First-principles data

Within PBEsol, ordered Mn2Ga0.5Al0.5B2 (Cmmm) is found to have a longest Mn bond length in the first coordination shell of 2.161 Å.

Within r²SCAN, thortveitite-type manganese(II) pyrovanadate (ε_[100] = +3%, uniaxial) is found to have a longest Mn bond length in the first coordination shell of 2.248 Å and an average transverse strain of -0.930 %.

Fe2 Mn1 Ni9 (Cmmm) (pressurized to 6 GPa) was studied in PBEsol, where its longest Mn bond length in the first coordination shell equals 2.471 Å and its relative change in volume ΔV/V0 equals -2.573 %.

Within PBE, MnAlO3 (P-1) (+2.4% biaxial strain in the (001) plane) is found to have a longest Mn bond length in the first coordination shell of 2.242 Å and an εzz (z normal to the (001) plane) of -1.577 %.

Within PBE, PrMnCo (Ima2) (+2.4% biaxial strain in the (001) plane) is found to have a longest Mn bond length in the first coordination shell of 2.615 Å and an εzz (z normal to the (001) plane) of -3.990 %.

Within PBE, elemental manganese (Fmmm) (pressurized to 10 GPa) is found to have a longest Mn bond length in the first coordination shell of 2.801 Å and a relative change in volume ΔV/V0 of -4.733 %.

ordered MnSe0.75Te0.25 (Pmm2) (ε_[100] = -1.2%, uniaxial) was studied in PBE, where its longest Mn bond length in the first coordination shell equals 3.250 Å and its average transverse strain equals 0.363 %.

Co1 Mn1 Ni1 Pd1 (Pmm2) (+3% isotropic strain within the (001) plane) was studied in PBEsol, where its longest Mn bond length in the first coordination shell equals 2.715 Å and its εzz (z normal to the (001) plane) equals -1.844 %.

Mn1 Mo1 (Cmmm) (ε_[100] = -1%, uniaxial) was studied in PBEsol, where its longest Mn bond length in the first coordination shell equals 3.039 Å and its average transverse strain equals 0.369 %.

Within PBEsol, MnFe5 (P2/m) (-0.5% biaxial strain in the (010) plane) is found to have a longest Mn bond length in the first coordination shell of 2.413 Å and an εzz (z normal to the (010) plane) of 0.351 %.

B4 Mn1 Nb1 (Pmmm) was studied in PBEsol, where its longest Mn bond length in the first coordination shell equals 2.350 Å.

Within PBEsol, W3MnCo4P4 (Pm) (+1.6% biaxial strain in the (010) plane) is found to have a longest Mn bond length in the first coordination shell of 2.513 Å.

Within PBEsol, MnFe3 (Pmm2) (+0.8% biaxial strain in the (010) plane) is found to have a longest Mn bond length in the first coordination shell of 2.476 Å and an εzz (z normal to the (010) plane) of -0.389 %.

Within PBE, Ca1 Mn1 O4 Sn1 (Imma) is found to have a longest Mn bond length in the first coordination shell of 2.320 Å.

MnFePtPd (Cmmm) (+2% biaxial strain in the (001) plane) was studied in PBEsol, where its longest Mn bond length in the first coordination shell equals 2.757 Å and its εzz (z normal to the (001) plane) equals -1.126 %.

Within r²SCAN+rVV10, monoclinic MnSb2S4 (-1.5% isotropic strain within the (001) plane) is found to have a longest Mn bond length in the first coordination shell of 2.589 Å and an εzz (z normal to the (001) plane) of 2.176 %.

Within PBE, Mn1 S2 Zn1 (Cm) (-0.5% isotropic strain within the (001) plane) is found to have a longest Mn bond length in the first coordination shell of 2.410 Å and an εzz (z normal to the (001) plane) of 0.376 %.

Cr1 Mn1 Si2 (P21) (ε_[010] = +1%, uniaxial) was studied in PBE, where its longest Mn bond length in the first coordination shell equals 2.824 Å and its average transverse strain equals -0.237 %.

Al1 As1 Fe1 Mn1 (P21) (ε_[100] = -1%, uniaxial) was studied in PBEsol, where its longest Mn bond length in the first coordination shell equals 3.021 Å and its average transverse strain equals 0.258 %.

Within PBE, Co1 Mn1 Pd2 (Pmmm) (+1.2% isotropic strain within the (100) plane) is found to have a longest Mn bond length in the first coordination shell of 2.766 Å and an εzz (z normal to the (100) plane) of -0.842 %.

As1 Cu1 Mn2 Se4 (Cm) (-1% isotropic strain within the (001) plane) was studied in PBEsol, where its longest Mn bond length in the first coordination shell equals 2.490 Å and its εzz (z normal to the (001) plane) equals 1.200 %.

B4 Mn1 V1 (Pmmm) (-2.4% isotropic strain within the (100) plane) was studied in PBE, where its longest Mn bond length in the first coordination shell equals 2.267 Å and its εzz (z normal to the (100) plane) equals 0.957 %.

Within r²SCAN, Ca3 Mn2 O7 (Cmc21) (ε_[001] = +3%, uniaxial) is found to have a longest Mn bond length in the first coordination shell of 1.919 Å and an average transverse strain of -0.813 %.

Within PBE, orthorhombic MnNiGe is found to have a longest Mn bond length in the first coordination shell of 3.182 Å.